| compound | space group | system | theory | remark | result |
|---|---|---|---|---|---|
| hydroxylated anatase TiO2(001), with 4.7 terminal OH per nm² | - | surface Ti atom (bonded to 5 O, and to Cl of the adsorbate; 1.6 Å below the adsorbate-free surface's top heavy atom; one of 2 alike) beside intact adsorbed SiCl4, coverage 0.78 per nm² | r2SCAN on r2SCAN+rVV10 geometries | the real surface's full reconstruction is left out | net Bader charge of the titanium atom in the ground state 2.29 e; atoms-in-molecules (AIM) charge on Ti with the core vacancy present and its charge counted 2.07 e; peak-to-peak variation of the initial-state titanium 2p3/2 shift among like atoms 0.31 eV |
| Ir(111)-(2×2) with 0.25 ML of O in fcc sites | - | Ti atom (bonded to 4 Br, and to O and Ir of the surface) of intact adsorbed TiBr4, coverage 0.98 per nm² | r2SCAN on r2SCAN+rVV10 geometries | at best metastable, as a reacted form is lower; a bond of the surface opens | net Bader charge of the titanium atom in the ground state 1.92 e; atoms-in-molecules (AIM) charge on Ti with the core vacancy present and its charge counted 1.58 e; increase in the adsorbate's Bader electron population with the core hole (an overestimate of the charge transfer) 1.13 |
| TiN(100) (clean surface) | - | surface Ti atom (bonded to 5 N, and to F of the adsorbate; 0.1 Å below the adsorbate-free surface's top heavy atom; one of 2 alike) beside intact adsorbed CF2, coverage 0.86 per nm² | r2SCAN on r2SCAN+rVV10 geometries | - | net Bader charge of the titanium atom in the ground state 1.84 e; atoms-in-molecules (AIM) charge on Ti with the core vacancy present and its charge counted 1.46 e |
| ordered Hf0.5Zr0.5O2 | Pc, #7 | Al-Ti pair (Al_Zr–Ti_Hf), polar orthorhombic phase, Hf and Zr in alternate (001) planes, charge -1, atom: Ti with 7 O at 1.89 to 2.62 Å, part of the defect | r²SCAN | - | net Bader charge on Ti in the ground state 2.31 e |
| Ti_i in amorphous Ti38B25N37 | - | relaxed from the largest voids, mean over sites | r²SCAN | a learned potential made the glass | Bader partial charge of titanium at the transition state of the lowest-activation-energy hop 1.58 e; volume assigned to titanium by Bader partitioning at the transition state of the lowest-activation-energy hop 9.6 Å^3; Ti magnetic moment at the saddle point of the easiest hop 0.1 μB; minimum Ti–neighbour separation at the saddle point of the most facile hop 1.98 angstrom |
| Ti_i in amorphous HfO2 | - | charge +2, mean over cells' lowest sites | r²SCAN | a learned potential made the glass; an electronic state is unsure | QTAIM charge of Ti 1.73 e; net magnetic moment (spin) 1 μB |
| orthorhombic titanium monosilicide (TiSi) | Pnma, #62 | FeB-type structure, axes b < c < a | r²SCAN | - | q_Bader(Ti), 7-fold Si-coordinated site 1.22 e; QB of Si (2 Si + 7 Ti neighbours) -1.22 e |
| Ti_i in amorphous HfAl2O5 | - | charge 0, mean over cells | r²SCAN | a learned potential made the glass; charge or spin leaves the guest in some cells | Q_Bader(Ti) at the saddle point of the migration path 1.24 e; net spin moment at the migration saddle point 1 μB; shortest interatomic distance to Ti at the migration transition state 1.98 angstrom; saddle-point strain energy of the amorphous network during migration 7.50 eV |
| extra Ti atom in OSG (SiCOH) in which one quarter of the bridges are CH2 | - | charge +1, mean over cells' lowest sites | r²SCAN | the glass is a bond-switching model | QTAIM charge of Ti 1.83 e; net magnetic moment (spin) 1 μB |
| m-HfO2(010) with TiN(001) top and bottom electrodes and 7.5 additional O atoms per nm² | - | Ti atom (bonded to 1 O at 1.81 Å and 5 N at 2.04 to 2.21 Å; 2.7 Å from the defect's centre; in the electrode's outer plane) at H on O's site (2.0 Å into the monoclinic HfO2(010) from the electrode's outer plane) in a stack | r²SCAN | one small model of the interface; includes a wider rearrangement of the stack; atoms move off their sites | ground-state net Bader charge on the titanium atom 2.04 e |
| titanium interstitial in hydrogenated SiCN glass, 39 at.% hydrogen | - | charge +3, mean over cells' lowest sites | r²SCAN | the glass is a bond-switching model | QTAIM charge of Ti 1.79 e; net magnetic moment (spin) 1 μB |